Calculated properties

Calculations on BaMgYTaO6 (space group F-43m) (on the lattice of BaMgLaTaO6) with DFT-HSE06 yield an average nearest-neighbor distance ⟨d_NN⟩ of 2.154 Å and an average distance from the Y site to its 12 nearest neighbors of 2.841 Å.
With DFT-r2SCAN, we obtain for tetragonal AgGeZr (space group P4/nmm) (at the lattice parameters of ZrCuGe) an average nearest-neighbor distance ⟨d_NN⟩ of 2.597 Å and an average distance from the Ag site to its 12 nearest neighbors of 2.776 Å.
Calculations on tetragonal AsBiCa2OSr2 (space group I4mm) (at the lattice parameters of Sr2Ca2SbBiO) with DFT-HSE06 yield an average nearest-neighbor distance ⟨d_NN⟩ of 2.805 Å and an average distance from the As site to its 9 nearest neighbors of 3.318 Å.
With DFT-r2SCAN, we obtain for IrNi3Ag6Al2 (space group P3m1) (on the lattice of IrNi3Cu6Al2) an average nearest-neighbor distance ⟨d_NN⟩ of 2.408 Å and an average Ag-site bond length (first coordination sphere) of 2.634 Å.
With r²SCAN+rVV10, we obtain for molybdic anhydride-II (+4.5% [100]/[010] shear strain) an average nearest-neighbor distance ⟨d_NN⟩ of 1.759 Å, a shortest O nearest-neighbour distance of 1.674 Å and a longest O–neighbour distance in the first coordination sphere of 1.945 Å.
Calculations on Cs2PdHgBr6 (space group I4/mmm) (-3% uniaxial strain along [100], other dimensions held) with DFT-HSE06 yield an average nearest-neighbor distance ⟨d_NN⟩ of 2.743 Å, a shortest Br nearest-neighbour distance of 2.445 Å and a longest Br–neighbour distance in the first coordination sphere of 2.467 Å.
Calculations on tetragonal Cu2S4Si (space group I-42m) (at the lattice parameters of Cu2SiSe4) with DFT-r2SCAN yield an average nearest-neighbor distance ⟨d_NN⟩ of 2.212 Å and an average distance from the S site to its 3 nearest neighbors of 2.277 Å.
With DFT-HSE06, we obtain for tetragonal BrCdCl2Rb (space group P4/mmm) (at the lattice parameters of CsCdCl2Br) an average nearest-neighbor distance ⟨d_NN⟩ of 2.895 Å and an average distance from the Rb site to its 12 nearest neighbors of 3.809 Å.
Calculations on CuAl2-type dimolybdenum boride ((001) plane strained biaxially by +1%, remaining dimensions unchanged) with DFT-r2SCAN yield an average nearest-neighbor distance ⟨d_NN⟩ of 2.389 Å, a shortest Mo nearest-neighbour distance of 2.395 Å and a longest Mo–neighbour distance in the first coordination sphere of 3.044 Å.
Calculations on hexagonal CoHf3SSeTi3 (space group P-6) ((0001) plane strained biaxially by +1.6%, remaining dimensions unchanged) with DFT-r2SCAN yield an average nearest-neighbor distance ⟨d_NN⟩ of 2.591 Å, a shortest Se nearest-neighbour distance of 2.780 Å and a longest Se–neighbour distance in the first coordination sphere of 2.812 Å.
With DFT-r2SCAN, we obtain for Ag2Te2O7 (space group Imma) (+1.5% biaxial strain in the (001) plane, other dimensions held) an average nearest-neighbor distance ⟨d_NN⟩ of 2.006 Å, a shortest Ag nearest-neighbour distance of 2.295 Å and a longest Ag–neighbour distance in the first coordination sphere of 2.809 Å.
Calculations on TaPt (space group Pm-3m) (on the lattice of TaCo) with DFT-r2SCAN yield an average nearest-neighbor distance ⟨d_NN⟩ of 2.661 Å and an average distance from the Pt site to its 8 nearest neighbors of 2.661 Å.
With DFT-r2SCAN, we obtain for Cu5Co7 (space group P3m1) (on the lattice of Ru5Co7) an average nearest-neighbor distance ⟨d_NN⟩ of 2.516 Å and an average distance from the Cu site to its 12 nearest neighbors of 2.599 Å.
With HSE06+D3, we obtain for triclinic C12H4F4Cl2Se2 (space group P-1) (uniaxial [010] strain of -1.5%, laterally clamped) an average nearest-neighbor distance ⟨d_NN⟩ of 1.335 Å, a shortest C nearest-neighbour distance of 1.082 Å and a longest C–neighbour distance in the first coordination sphere of 1.391 Å.
With r²SCAN+rVV10, we obtain for trigonal C3Si2Ta (space group P3m1) (at the lattice parameters of GeSi2C3) an average nearest-neighbor distance ⟨d_NN⟩ of 1.911 Å and an average distance from the Ta site to its 7 nearest neighbors of 2.773 Å.
With DFT-r2SCAN, we obtain for rhombohedral BY3 (space group R-3m) (at the lattice parameters of Y3C) an average nearest-neighbor distance ⟨d_NN⟩ of 2.833 Å and an average distance from the B site to its 6 nearest neighbors of 2.577 Å.
With DFT-r2SCAN, we obtain for monoclinic AsCd2Sb3Sn2 (space group C2) ((100) plane strained biaxially by -2.25%, remaining dimensions unchanged) an average nearest-neighbor distance ⟨d_NN⟩ of 2.680 Å, a shortest As nearest-neighbour distance of 2.620 Å and a longest As–neighbour distance in the first coordination sphere of 2.624 Å.
Calculations on triclinic As2BiIn4 (space group P1) (at the lattice parameters of Sn4BiAs2) with DFT-PBEsol yield an average nearest-neighbor distance ⟨d_NN⟩ of 2.728 Å and an average In-site bond length (first coordination sphere) of 2.915 Å.
With DFT-r2SCAN, we obtain for NbPdAg (space group I4mm) (on the lattice of ZrPdAg) an average nearest-neighbor distance ⟨d_NN⟩ of 2.847 Å and an average distance from the Nb site to its 10 nearest neighbors of 2.889 Å.
Calculations on trigonal La3O9Sc2Y (space group P3m1) (at the lattice parameters of La3YLu2O9) with DFT-HSE06 yield an average nearest-neighbor distance ⟨d_NN⟩ of 2.264 Å and an average distance from the Sc site to its 4 nearest neighbors of 2.154 Å.
With DFT-HSE06, we obtain for monoclinic Al15La3O37Zr5 (space group Cc) (at the lattice parameters of La3Al15Ti5O37) an average nearest-neighbor distance ⟨d_NN⟩ of 1.840 Å and an average Zr-site bond length (first coordination sphere) of 2.067 Å.
Calculations on Magnéli phase O29W10 (+3.6% [001]/[010] shear strain) with DFT-r2SCAN (remark: doubtful: the cells may differ in a second way, such as a distortion that only some of them made, so their differences needn't come from the stated change) yield an average nearest-neighbor distance ⟨d_NN⟩ of 1.815 Å.
With DFT-r2SCAN, we obtain for Sn6S2PoTe3 (space group C2/m) (+2.25% uniaxial strain along [010], other dimensions held) an average nearest-neighbor distance ⟨d_NN⟩ of 2.920 Å, a shortest Po nearest-neighbour distance of 3.205 Å and a longest Po–neighbour distance in the first coordination sphere of 3.215 Å.
Calculations on tetragonal AuPd2Pt (space group P4/mmm) ((001) plane strained biaxially by +3%, remaining dimensions unchanged) with DFT-r2SCAN yield an average nearest-neighbor distance ⟨d_NN⟩ of 2.821 Å, a shortest Pd nearest-neighbour distance of 2.797 Å and a longest Pd–neighbour distance in the first coordination sphere of 2.894 Å.